1. rutile GeO₂ (space group P4₂/mnm, tetragonal), (110) face, slab thickness = 15.7 Å: PBEsol IP 7.81 eV
2. GaAs, (101̄0)-oriented film, ca. 10 Å thick: LDA IP 5.09 eV
3. Ga2TeSe (space group R3m), sheet, 2 layers: HSE06@PBE (remark: doubtful) IP 5.21 eV
4. Na₂HgO₂ (space group I4/mmm, tetragonal), (100) face, slab thickness = 3.5 Å: HSE06@PBE IP 4.48 eV
5. LiSbTe₂ (space group P3̄m1, trigonal), (101̄0) face, slab thickness = 14.8 Å: r2SCAN IP 5.05 eV
6. GeSiO₄ (space group Pmn2₁, orthorhombic), (100) face, slab thickness = 8.4 Å: PBEsol IP 6.89 eV
7. In2PAs (space group P3m1), (11-20) surface, 8.6 Å film: HSE03 IP 5.53 eV
8. rutile-type SiO₂, (100) face, slab thickness = 12.6 Å: HSE06@PBE IP 9.96 eV [experimental value: SiO2 (amorphous): ionisation energy = 9.4 eV]
9. 4H-SiC (space group P6₃mc, hexagonal), (101̄0) face, H-capped slab of thickness 10.7 Å: PBE IP 4.96 eV
10. LiI (space group Fm-3m), (110) surface, 17.0 Å film: PBEsol IP 5.77 eV [experimental value: LiI (Fm-3m): ionisation energy = 7.3 eV (photoemission threshold)]
11. Ba2BiTaO6 (space group C2/m), (010) surface, 12.2 Å film: PBE IP 5.19 eV
12. MgZn₃S₂Te₂ (space group P3m1, trigonal), (112̄0) face, slab thickness = 4.2 Å: PBE IP 5.76 eV
13. rhombohedral In₂O₃, (0001) face, slab thickness = 7.3 Å: HSE06@PBE IP 7.90 eV [experimental value: In2O3 (Ia-3): ionisation energy = 8.15 eV]
14. hexagonal MoTe₂, isolated sheet, number of layers: 1: PBE0@PBE IP 5.36 eV [experimental value: MoTe2 (P63/mmc): ionisation energy = 4.9 eV ((0001) face, photoemission)]
15. NaCl-type SrS, (110) face, slab thickness = 8.5 Å: PBE IP 4.21 eV
16. beta-Si₃N₄ (space group P6₃/m, hexagonal), (0001) face, slab thickness = 7.3 Å: PBEsol IP 5.82 eV
17. SrMgSe₂ (space group P4/mmm, tetragonal), (110) face, slab thickness = 11.8 Å: PBEsol IP 4.52 eV
18. WMoSe₂Te₂ (space group Pmn2₁, orthorhombic), isolated sheet, number of layers: 1: r²SCAN+rVV10 (remark: doubtful) IP 4.88 eV
19. NiO8ICl (space group R3), sheet, 2 layers: r²SCAN+rVV10 (remark: doubtful) IP 8.62 eV
20. Al2CS (space group R3m), (11-20) surface, 6.9 Å film: PBE0@PBE IP 5.80 eV
21. Pb₃C₂Ge (space group P3m1, trigonal), (112̄0) face, slab thickness = 8.0 Å: r2SCAN IP 4.32 eV
22. ilmenite-type ZnTiO3 (space group R-3), (10-11) surface, 8.4 Å film: PBEsol IP 6.73 eV
23. BiSb₃Se₂Te₄ (space group Cm, monoclinic), isolated sheet, number of layers: 1: PBE+D3 IP 4.96 eV
24. Janus SnSSe (space group P3m1, trigonal), isolated sheet, number of layers: 1: PBE+D3(BJ) (remark: doubtful) IP 6.30 eV
25. SnSiO₄ (space group Pc, monoclinic), (010) face, slab thickness = 10.7 Å: LAK IP 8.38 eV
26. cinnabar-type HgSe, (101̄0) face, slab thickness = 9.8 Å: PBEsol IP 5.62 eV [experimental value: HgSe (F-43m): ionisation energy = 5.8 eV (photoelectric threshold)]
27. cubic InAs (space group F4̄3m, cubic), (110) face, slab thickness = 17.2 Å: AM05 IP 4.76 eV [experimental value: ionisation energy = 5.37 eV (single crystal, (110) face, 1x1 surface)]
28. InAlS₃ (space group R3c, rhombohedral), (112̄0) face, slab thickness = 6.3 Å: PBE0@PBE IP 7.16 eV
29. GaS (space group R3̄m, rhombohedral), isolated sheet, 2L: HSE06@PBE IP 6.40 eV [experimental value: GaS (P63/mmc): ionisation energy = 6.5 eV]
30. BaAl2Si2 (space group Pnma), (010) surface, 8.5 Å film: PBE IP 3.67 eV
31. PbF4 (space group I4/mmm), sheet, 2 layers: LDA IP 10.75 eV
32. Sr2HfZrO6 (space group I4/m), (100) surface, 11.5 Å film: PBEsol IP 6.02 eV